According to transition-state theory on r2SCAN+rVV10, the etch step (*N)Si(OH)3 + H2O(g) + H2O(g) → *NH + H2O(g) + Si(OH)4(g) (H2O breaking the last Si-N back bond, with a second H2O as the proton's relay; once the site has reacted with 2 H2O) on a-Si3N4 with 4.3 NH2/nm² and 4.3 NH/nm² (at the Si that starts bonded to O at 1.62, O at 1.64, O at 1.64 and N at 1.75 Å, whose 1.75 Å bond breaks, 1.16 nm² cell) (remark: this method missed its lab check on barriers; a higher saddle may lie on the way; a lower path may exist; its edge-sharing tetrahedra may be unusually reactive; one patch of a glass that a learned potential made; one site of one small amorphous model; the surface is metastable, as it has a lower form) has a log10 of the rate constant of crossing the barrier in s⁻¹ (from the adsorbed state, 25 °C) of -25.2, a log10 of the rate constant of crossing the barrier in s⁻¹ (from the adsorbed state, 250 °C) of -9.7 and a log10 of the rate constant of crossing the barrier in s⁻¹ (from the adsorbed state, 600 °C) of -1.6. At the B3LYP-D4/C-PCM with no outer waters level, aqueous C4H5O5⁻ (singlet, protonated at alcohol O and carboxyl O; ligand, in any protonation state: L-malate) shows a O-H bond length of the most positive H of 0.977 Å and a zero-point energy of 254.0 kJ/mol. According to r²SCAN, a Li-for-Sc substitution in cubic O3Sc2 in Ia-3 (on the 8a site with 6 O neighbours at a mean 2.12 Å) has a Bader charge of the Li atom (defect charge +2) of 0.90 e and a Bader charge of the Li atom (defect charge -2) of 0.91 e. According to LAK on r2SCAN geometries, AlSb:C (F-43m, N_C = 2.7×10²⁰ cm⁻³, 1.56% of Sb sites) (periodic array of neutral dopants, at the undoped r2SCAN+rVV10 lattice, no spin-orbit coupling) (remark: not checked against measurements) has a number of free holes per dopant of 1. At the rev-vdW-DF2 level, atomic O adsorbed on Rh(111) precovered with 1.3 hfac per nm² (1.57 nm² cell, hfac: hexafluoroacetylacetonate) shows a shortest bond from adsorbate O to surface Rh of 1.99 Å. At the r²SCAN level, an In atom (neighbours O at 2.08, 2.08, 2.16 and 2.29 Å; H at 1.81 Å; nearest metal In at 2.99 Å; 1.81 Å from the defect) at an O vacancy with one H 2.7 Å away (charge 0; as H on metal; the missing O was bonded to 3 In; the metals nearest to the vacant site are In at 1.7 Å, Zn at 2.4 Å, In at 2.5 Å, Zn at 2.5 Å and Zn at 3.2 Å) in amorphous indium zinc oxide with an atomic In:Zn ratio of 2:1 (remark: not checked against measurements; a learned potential made the glass; the structure isn't a minimum in HSE06; it may ionize in a larger cell; this method's Ga and In couplings were 30 to 70% too small in two measured radicals; the isotropic part lacks core polarization; this form is never the stable one in HSE06) shows an isotropic ¹¹⁵In hyperfine coupling of -143 MHz, a principal ¹¹⁵In hyperfine value (smallest in size) of -124 MHz, a principal ¹¹⁵In hyperfine value (middle in size) of -150 MHz and a principal ¹¹⁵In hyperfine value (largest in size) of -156 MHz. At the ωB97M-V/SMD//B3LYP-D4 level, ClO⁻-mediated Ge–H bond oxidation of the SiGe model cluster Ge(SiH3)3–H in aqueous solution (3 further explicit waters, etchant at 1 mol/L, one-step oxidation) (remark: this method missed its lab check; B3LYP-D4 and ωB97M-V disagree, so the saddle may be misplaced; only the oxidant's O transfer was searched, and its Cl transfer may be much faster; ωB97M-V's barriers for Ge and SiGe are far above those from measured etch rates) shows a gas-phase electronic part of the Gibbs energy barrier at 25 °C of 58.2 kJ/mol, a continuum solvation part of the Gibbs energy barrier at 25 °C of 11.7 kJ/mol, a zero-point part of the Gibbs energy barrier at 25 °C of -5.0 kJ/mol, a thermal enthalpy part of the Gibbs energy barrier at 25 °C of 4.4 kJ/mol and an entropic (-TΔS) part of the Gibbs energy barrier at 25 °C of 43.9 kJ/mol. According to HSE06 ΔSCF on r2SCAN geometries, C on B's site next to C on N's site in h-BN in P63/mmc (at the measured lattice, charge 0, atom: C with 1 C at 1.37 Å and 2 B at 1.50 Å, part of the defect) (remark: such values missed their lab check) has a core-level C 1s binding-energy shift (relative to C on N's site at charge -1) of 2.91 eV. According to B3LYP-D4/C-PCM, the 2nd intermediate of Si-O scission in SiO2 wet etching (etchant HF, water solvent, cluster model SiF3-OSi(OH)3) (4 further explicit waters, etchant at 1 mol/L, associative path; at this point: adduct) has a Si-O distance (bond to the leaving group) of 1.714 Å. According to LAK on r2SCAN geometries, an O atom (bonded to 3 In and 1 Ga; 3.72 Å from the defect) at interstitial H (charge +1; as a hydroxyl; nearest metals In at 2.5 Å, In at 2.7 Å, Ga at 2.7 Å, In at 2.7 Å and In at 2.9 Å) in amorphous indium gallium oxide with an atomic In:Ga ratio of 2:1 (remark: such values missed their lab check; a learned potential made the glass) has a quadrupole coupling C_Q of ¹⁷O of -2.55 MHz. According to LAK ΔSCF on r2SCAN geometries, an O atom (neighbours Ga at 1.85 Å (which has 4 O), Ga at 1.86 Å (5 O), Ga at 1.92 Å (5 O)) in amorphous gallium zinc oxide with an atomic Ga:Zn ratio of 5:1 (defect-free, quenched sample 5) (remark: not checked against measurements; a learned potential made the glass) has a core-level O 1s binding-energy shift (relative to its element's mean in the defect-free film) of -0.15 eV. According to BEEF-vdW on rev-vdW-DF2 geometries, an ordered monolayer of the carboxylic acid C11H5F17O2 (R-COOH → RCOO* + ½ H2, R = 1H,1H,2H,2H-perfluorodecyl) on pristine Au(111) (3.43 molecules per nm², 1 per cell) (remark: this kind of calculation missed its lab check; such changes were mostly too negative; without the herringbone reconstruction) has a change in work function on coating of 1.30 eV. At the r2SCAN+rVV10 level, the band of the Mo-O stretch of O bonded to Mo (one mode per cell) at the reacting site after the step MoO2Cl* → MoO2* + Cl* (earlier: MoO2Cl2 dissociates at its bond to Cl) on bare Ir(111) surface (1.0 nm² cell) (remark: the product may have lower forms) shows a mean length of the stretching bonds of 1.695 Å and a Cartesian force constant between the bond's two atoms (along the bond) of 45.5 eV/Å². At the r²SCAN level, a Mg-for-Si substitution complexed with an O interstitial defect in 4H-CSi in P6_3mc (in its lowest form at each charge) (remark: not checked against measurements) shows a lowest principal value of the elastic dipole (positive if it expands the crystal) (charge -1, Fermi level at the valence band top) of 15.7 eV, a middle principal value of the elastic dipole (positive if it expands the crystal) (charge -1, Fermi level at the valence band top) of 17.3 eV and a highest principal value of the elastic dipole (positive if it expands the crystal) (charge -1, Fermi level at the valence band top) of 38.0 eV. According to r²SCAN, interstitial O next to a vacancy of Al in Cu3Al in Pmmn (with the a axis shorter than b) (remark: only metastable, as the same atoms are lower as a pair) has a relaxation volume (192-site supercell) of 4.2 Å³, a distance from the defect atom to the nearest Al atom of 1.80 Å, a distance from the O defect atom to the center of the vacant site of 1.96 Å and a Bader charge of the O defect atom of -1.39 e. According to HSE06 on r2SCAN geometries, a Zn atom (bonded to 4 O; 3.01 Å from the defect) at an O vacancy with one H 4.0 Å away (charge +1; as H on metal; the missing O was bonded to 1 In and 2 Zn; the metals nearest to the vacant site are Zn at 1.8 Å, In at 2.2 Å, Zn at 2.3 Å, In at 2.8 Å and Ga at 3.1 Å) in melt-quenched amorphous InGaZnO4 (quench rate 270 K/ps) (remark: such values missed their lab check; a learned potential made the glass; includes a lasting rearrangement of the glass) has a quadrupole coupling C_Q of ⁶⁷Zn of 23.2 MHz. At the r²SCAN level, an excess chlorine atom in a-W36Si14N50 (mean over cells) (remark: not checked against measurements; a cell of the glass isn't fully settled; the settled glass's own saddles weren't calculated, which makes the barrier unsure; leaves out a cell with no converged saddle; a learned potential made the glass) shows a zero-point correction to the activation energy of permeation (from Cl2 gas) of 0.02 eV and a zero-point correction to the activation energy of diffusion of 0.00 eV. According to r2SCAN+rVV10//rev-vdW-DF2, the reaction Cu(P(CH3)3)(Cp)* + O* → Cu(cyclo[CCHCHCHCH])(P(CH3)3)* + OH* on Cu(111) (remark: the same calculation in rev-vdW-DF2 missed its lab check) has an activation barrier from the separately adsorbed reactants of 0.84 eV. According to r2SCAN ΔSCF, an O atom (neighbours Ga at 1.81 Å (which has 4 O), Ga at 1.83 Å (4 O), Ga at 1.90 Å (3 O); 3.01 Å from the defect) at an O vacancy with one H 2.6 Å away (charge -1; as H on metal; the missing O was bonded to 4 Ga; the metals nearest to the vacant site are Ga at 1.5 Å, Ga at 1.8 Å, Ga at 2.3 Å, Ga at 2.3 Å and Ga at 3.3 Å) in amorphous-phase Ga2O3 (remark: not checked against measurements; a learned potential made the glass; metals trap two of the electrons; without the cell's charged background, about 0.2 eV higher per unit of positive charge) has a core-level O 1s binding-energy shift (relative to its element's mean in the defect-free film) of -0.10 eV. According to optB86b-vdW, a HfSe2-supported SnSSe layer (Se-Sn-S upward) in AbC BaC registry (sites lettered from the bottom, anions in capitals, strained to a common lattice) (remark: not checked against measurements; sensitive to the choice of valence shells) has an energy relative to AbC AcB stacking of 14.35 meV per unit cell and an interlayer spacing between the facing atomic planes of 3.141 Å. At the r²SCAN level, Fe diffusing by the vacancy mechanism in hexagonal Pd2Si in P-62m (on Pd's site, paired with a vacancy of Pd) shows a Bader charge of Fe (in the lowest state) of 0.64 e, a magnetic moment of Fe (in the lowest state) of 2.97 μB, a relaxation volume (in the lowest state) of -7.0 Å³, a shortest Fe-Si distance (in the lowest state) of 2.66 Å and a shortest Fe-Pd distance (in the lowest state) of 2.73 Å. At the RPBE//rev-vdW-DF2 level, MoCl4(ads) on NH-precovered Mo(110) with a NH areal density of 10.7 × 10^14 cm⁻² (1.12 nm² cell) (remark: the same calculation in rev-vdW-DF2 missed its lab check on clean surfaces; an adsorbed state may be short-lived; it may split as it lands) shows a change in adsorption energy from the clean surface (positive if weaker) of 2.81 eV. According to ωB97M-V/SMD//B3LYP-D4, the aqueous cleavage of the Si-Si bond of SiH3-SiH3 (a cluster model of silicon) by HF2⁻ (6 further explicit waters, etchant at 1 mol/L, direct path with no adduct) (remark: this method missed its lab check) has a gas-phase electronic part of the Gibbs energy barrier at 25 °C of 68.6 kJ/mol, a continuum solvation part of the Gibbs energy barrier at 25 °C of 3.3 kJ/mol, a zero-point part of the Gibbs energy barrier at 25 °C of -9.1 kJ/mol, a thermal enthalpy part of the Gibbs energy barrier at 25 °C of 4.3 kJ/mol and an entropic (-TΔS) part of the Gibbs energy barrier at 25 °C of 36.9 kJ/mol. At the rev-vdW-DF2 level, the reaction NiCl2* + Si* → NiCl* + SiCl* on Ni-terminated δ-Ni2Si(100) (axes b < a < c) precovered with 13.4 Si per nm² (1.05 nm² cell) (remark: this method missed its lab check on clean surfaces' barriers; the clean surface's value is doubtful; the barrier may be too low, as DFT didn't follow the whole path) shows an energy of the transition state less that on the clean surface, both relative to the gas of 0.83 eV. At the HSE06-D3(BJ) level, the band of the scissor of NH2 bonded to Hf (one mode per cell) at the reacting site after the step O-HfBr3* + NH3 → O-HfBr2(NH2)* + HBr (earlier: HfBr4 binds at O-H and loses Br as HBr) on (101) surface of α-cristobalite SiO2 with 4.9 Q³ silanols/nm² (1.6 nm² cell) (remark: such values missed their lab check in r2SCAN+rVV10; the product may have lower forms) shows a harmonic wavenumber of 1539 cm-1. At the ωB97X-D3(BJ) level, TS(IrCl3 + SiH2Cl2 → IrH(SiHCl2)Cl3, gas-phase oxidative addition) (triplet path, step 2 of 2) shows a Si-H distance (bond that the reaction breaks) of 1.70 Å, a Si-H Mayer bond order (bond that the reaction breaks) of 0.47, a Ir-Si distance (bond that the reaction forms) of 2.35 Å, a Ir-Si Mayer bond order (bond that the reaction forms) of 0.65, a Ir-H distance (bond that the reaction forms) of 1.69 Å and a Ir-H Mayer bond order (bond that the reaction forms) of 0.45. According to PBE0-D3(BJ) on r2SCAN+rVV10 geometries, one Ne atom in vitreous Ta2O5 (at one cell's bottleneck, in a ring of 5 Ta and 5 O atoms, centred 1.72 Å from the nearest atom of the undisturbed glass, closest contact Ne to O 2.23 Å) (remark: not checked against measurements; a learned potential made the glass; the top is approximate, as no saddle converged) has a barrier to permeation (highest point of the easiest path through the glass, relative to the free gas) of 1.48 eV and a barrier to diffusion (highest point of the easiest path through the glass, relative to the lowest site) of 1.46 eV. At the HSE06 on r2SCAN geometries level, an O atom (bonded to 4 Zn; 3.29 Å from the defect) at an O vacancy (charge 0; the missing O was bonded to 1 Ga and 3 Zn; nearest metals Zn at 1.7 Å, Zn at 1.7 Å, Zn at 1.9 Å, Ga at 2.1 Å and Ga at 3.3 Å) in amorphous In-Ga-Zn oxide (In:Ga:Zn = 1:3:6) (remark: such values missed their lab check; a learned potential made the glass) shows a quadrupole coupling C_Q of ¹⁷O of 3.43 MHz. At the harmonic transition-state theory on RPBE//rev-vdW-DF2 level, the reaction cyclo[CH(CH3)CH2N(CH3)2SiO]* → SiN(CH2CH(CH3)(O))(CH3)2* on Ni(111) shows a log10 of the forward rate constant in s⁻¹ (200 °C) of -5.7, a log10 of the forward rate constant in s⁻¹ (300 °C) of -2.6, a log10 of the forward rate constant in s⁻¹ (400 °C) of -0.3 and a log10 of the backward rate constant in s⁻¹ (300 °C) of 11.4. According to r2SCAN+rVV10, a 5-atom Bi cluster on the bare, p(2×2)-reconstructed Ge(100) surface with buckled dimers (lowest heaped or upright form) has a shortest Bi-Bi distance within the cluster of 2.97 Å, a shortest distance to a surface Ge atom of 2.71 Å, a net Bader charge on the cluster of 0.24 e, a net Hirshfeld spin moment on the cluster of 0.8 μB and an adhesion energy against the free cluster frozen in this shape (positive if bound) of 6.28 eV. According to HISS, N_O in amorphous In-Ga oxide (In:Ga = 1:5) (remark: a learned potential made the glass; not checked against measurements, and a related check on crystals missed) has a standard deviation over sites of the reaction energy of filling the O vacancy (from ½N2, charge 0 when empty and -1 when filled, Fermi level at the conduction band minimum) of 0.67 eV. According to r2SCAN-D4/SMD//B3LYP-D4, the reaction of HCl with Ge(SiH3)3–OH (model compound for SiGe) that cleaves the Ge–O linkage in aqueous solution (3 further explicit waters, etchant at 1 mol/L, its parts already together, an alternative to the lowest path found, direct path with no adduct) (remark: this method missed its lab check) has a Gibbs energy barrier at 25 °C (largest rise from the reactants or any minimum reached first) of 23.7 kJ/mol.